First-principles data

Compound; Symmetry; Theory; Result
Li3In(PO4)2; C2/m; r2SCAN; energy separation ΔE to the next valence band 0.44 eV
Al7Co16Zr6; Fm-3m, no. 225; r2SCAN; "magnetisation μ0M 0.014 T; spin polarisation P(EF) 6 %"
Sn2Al3IrY3; P-62m, no. 189; r2SCAN; "CIE L* 75; a* value 2; CIELAB b* -1; C* value in CIELAB color space 2"
Sr5Cr3O12Cl; P63; HSE06; largest unsigned sphere-projected magnetic moment among chromium sites 0.78 Bohr magnetons
Ga2Cu3Pt3; Pmmm, no. 47; r2SCAN; "mean Pt Bader volume 17.9 Å³; mean Cu Bader volume 11.0 Å³; mean Ga Bader volume 11.0 Å³"
Pd5GeBi; P4/mmm, no. 123; r2SCAN; total DOS at the Fermi energy calculated with SOC 0.41 per eV per atom
Sr4ZrN4; P-1; r2SCAN + spin-orbit coupling; "valence-band spin splitting 0.00 meV; spin-splitting parameter α of the valence band 0.00 eV Å; conduction-band spin splitting Δc 0.00 meV; conduction-band spin-splitting coefficient α 0.00 eV Å"
IrNi3; P63/mmc, no. 194; r2SCAN; "unscreened Drude ħω_p 5.32 eV; minimum principal-axis bare plasma energy ħω_p,min 5.21 eV; LSPR quality factor −ε′/ε″ (λ = 633 nm) 0.40; solar absorptance αs (opaque) 30 %; T_lum (film thickness 10 nm) 14 %; spectral width of the hyperbolic regime 0.00 eV"
La3Hf2N6; I4/mmm; r2SCAN; "R at λ = 450 nm 27 %; R at λ = 550 nm 23 %; R at λ = 633 nm 23 %; R at λ = 650 nm 23 %"
Al2Ir2Y; I4/mmm, no. 139; r2SCAN; calculated VBM–CBM gap 0.0 eV
Li2CaHfCl8; P-1; r2SCAN+rVV10; average volume per atom 25 Å³/atom
RuTiTe; F-43m, no. 216; r2SCAN; "calculated lowest direct bandgap 1.67 eV; calculated band gap with SOC 0.98 eV"
AcCe2Rb3S6; C2/m, no. 12; r2SCAN+rVV10; "me* (2° from [101]) 5.3 m0; me* (3° from [10−1]) 6.0 m0; electron effective mass along b 6.0 m0"
Sr6In5Ga; Cmmm; r2SCAN; "rigidity modulus 19.8 GPa; Young's modulus E 49.1 GPa; Poisson's ratio 0.24; D_calc 4.95 g/cm³; incompressibility K 31.2 GPa; universal anisotropy index (5G_V/GR + KV/KR − 6) 1.8"
Sr3WO6; R-3; r2SCAN; "NN W–O separation 1.93 angstrom; NN Sr–O separation 2.46 angstrom"
AmFr3Sb2O6; P-3m1, no. 164; r2SCAN shifted to the HSE06 gap; "refractive index n (λ → ∞) 1.87; high-frequency dielectric constant ε∞ 3.48; index of refraction at 589 nm 1.91; Δn(λ → ∞) 0.079; optical birefringence at 589 nm 0.099; Abbe number Vd 20"